Computed values

BiAsSeTe2, sheet; DFT-r2SCAN; ionization potential (IP): 5.20 eV
BiFe2AlO6 (space group R3); DFT (LDA) (remark: doubtful: it includes the strain energy of another functional's geometry); E_f: -1.93 eV per atom
Ce2ZrSe6 (space group P-3m1); SevenNet-0 (machine-learned potential) (remark: doubtful: it relaxed to a cell whose proportions differ from the given one's by over 8%; without LO-TO splitting); highest phonon wavenumber at q = 0 (without LO–TO splitting): 158 cm^-1
Ca2OF2 (space group Cmmm); DFT-r2SCAN; longest Ca bond length in the first coordination shell: 2.444 Å
Sr2CaFeO4 (space group Pmmm); DFT-PBEsol; E_f: -2.27 eV per atom
ordered Ba0.5Sr0.5TiO3 (space group Amm2), (001) in-plane biaxial strain of +2%; DFT-HSE06; calculated energy band gap: 3.45 eV; vs experimental value: Ba0.5Sr0.5TiO3 (alloy, Pm-3m): optical gap = 3.2 eV (film, spin-coated at 8000 rpm on Si, annealed at 850 C, Tauc plot from reflectance)
TaSnTe4 (space group P2/m); PBE+D3(BJ); E_f: -0.21 eV per atom
Ge2C (space group I4/mmm); optB88-vdW; Fermi-surface average of v_F: 8.336 10⁵ m/s
MgHgIn4S8 (space group F-43m), +4.5% biaxial strain in the (110) plane, other dimensions held; GLLB-SC; m_h* (harmonic average over directions): 1.126 m_0
Cs3FBr2 (space group P-6m2); DFT-PBE (remark: doubtful); m_h* (harmonic average over directions): 3.842 m_0
RbLaSn2O6 (space group P4/mmm), +1.5% biaxial strain in the (100) plane, other dimensions held; DFT-PBEsol; nearest-neighbor distance averaged over all atoms: 2.217 Å; distance from rubidium to the closest atom in its first coordination shell: 2.899 Å; longest Rb bond length in the first coordination shell: 3.157 Å
PbHgS2 (space group R3m), 1.5 GPa; SCAN; calculated lowest direct bandgap: 1.237 eV
ordered Cd0.2Mg0.8S0.8Te0.2 (space group R3m); DFT-PBE; E_f: -1.12 eV per atom
Ca3SiS (space group P3m1); PET-OMat-S (machine-learned potential) (remark: without LO-TO splitting); highest phonon wavenumber at q = 0 (without LO–TO splitting): 312 cm^-1
ordered HgS0.6Se0.2Te0.2 (space group R3m), -4.5% equibiaxial strain in (0001), other strain components zero; DFT-PBEsol; E_strain: 46.76 meV/atom; mean in-plane normal stress in the tension-positive convention: -6.461 GPa
Ag3Cu3N2 (space group P-4m2), -1.5% [110] uniaxial strain; DFT-PBE; electron band mass: 0.62 m_0
TaPbSe2S2, atomically thin sheet; DFT-PBEsol; E_f: -0.52 eV per atom
WMo (space group Cmmm), +1.6% uniaxial strain along [001]; EAM (force field); E_strain: 4.561 meV/atom; tension-positive uniaxial stress: 5.782 GPa
IrCo3Si4 (space group R3), +2% [0001] uniaxial strain; DFT-r2SCAN; cell volume per atom: 11.4 Å³/atom
ordered Ba0.5Sr0.5O (space group R-3m), -3.6% equibiaxial strain in (11-20), other strain components zero; DFT-PBEsol; mean in-plane normal stress in the tension-positive convention: -8.581 GPa
TaMnRhAl (space group F-43m); DFT-PBE; wavenumber of the lowest-lying optical phonon at the Brillouin zone centre (negative if imaginary): 176.6 cm^-1
LaYAl2O6 (space group Imm2); DFT-PBE; a: 5.335 Å; cell length b: 7.543 Å; lattice constant c: 5.352 Å; density ρ: 5.825 g/cc; nearest-neighbor distance averaged over all atoms: 1.996 Å
ordered W0.25Mo0.75N (space group C2/m), -3% [010] uniaxial strain; PET-OMat-S (machine-learned potential); E_strain: 13.87 meV/atom; tension-positive uniaxial stress: -14.99 GPa
Li2Pd (space group P6/mmm); DFT-PBEsol; wavenumber of the lowest-lying optical phonon at the Brillouin zone centre (negative if imaginary): -111.3 cm^-1